[mBEEF] BaMgY2O5 (100) in #71, film thickness 3.8 Å (remark: doubtful: it includes the strain energy of another functional's geometry): surface energy = 1.02 J/m²
[DFT-r2SCAN] WTiO4 in I41md, (110) surface, 11.9 Å film: surface energy = 1.03 J/m²
[DFT-PBEsol] CaIr2In7 (100) in #139, film thickness 6.8 Å: surface energy = 0.95 J/m²
[DFT-PBEsol] CuMnBiSe3 (100) in #11, film thickness 15.1 Å (remark: not the ground state): surface energy = 0.26 J/m²